[r²SCAN+rVV10] amorphous SiO₂ with a surface OH density of 4.1 nm⁻², etch step (*O)SiF3 + COF2(g) → *OCOF + SiF4(g) (COF2 breaking the last Si-O back bond; once the site has reacted with 2 HF), Si site, reactant r(Si-F) = 1.56, 1.57, 1.57 Å and r(Si-O) = 1.60 Å, rupture of the 1.60 Å bond, A_cell = 1.45 nm² (remark: one patch of a glass that a learned potential made; one site of one small amorphous model; the surface is metastable, as it has a lower form): ZPE correction to the activation energy from the adsorbed state = -0.02 eV, ZPE(TS) − ZPE(separated reactants) = 0.01 eV, ZPE(adsorbed reactant state) − ZPE(separated reactants) = 0.03 eV, zero-point energy correction to the reaction energy from separated reactants to separated products = 0.01 eV
[r²SCAN+rVV10] clean Ge(111)-2×2 with adatoms, reaction SiH4(g) → SiH3* + H* (dissociative adsorption; SiH3 goes to the Ge rest atom and H to the Ge adatom) at an adatom and the nearest rest atom (bare Ge and bare Ge), 1.66 nm² cell: zero-point energy correction to the activation energy from the adsorbed state = -0.05 eV, ΔZPE of the transition state relative to the separated reactants = -0.03 eV, change in the pre-reaction adsorption energy on including ZPE = 0.02 eV, zero-point correction to ΔE_rxn, from the separated reactants to the product = 0.02 eV
[r²SCAN+rVV10] H-terminated Si(100)-(2×1), one H per dimer atom, etch step (*Si)2(*SiH)SiF + HF(g) → (*Si)2SiF2 + *SiH2 (HF breaking the Si-Si dimer bond; biaxially strained by -2%), 1.14 nm² supercell: zero-point correction to the activation barrier from the adsorbed state = -0.10 eV, zero-point correction to the apparent activation barrier, measured from the separated reactants = -0.03 eV, ZPE contribution to the adsorption energy of the unreacted adsorbed state = 0.07 eV, change in zero-point energy from the separated reactants to the product = 0.04 eV
[r²SCAN+rVV10] (100)-(2×1) Si₀.₅Ge₀.₅ with one F on each dimer atom, etch step (*Si)SiF3 + *Ge-F → *Si + *Ge + SiF4(g) (SiF4 leaving, with a neighbour's F; once the site has reacted with 2 F2), Si site starting with three Si–F bonds (1.56, 1.59, 1.60 Å) and one Si–Si bond (2.34 Å), 1.22 nm² periodic cell (remark: one random arrangement of the alloy): zero-point energy correction to the barrier height = -0.02 eV, zero-point correction to the reaction energy to the separated products = -0.02 eV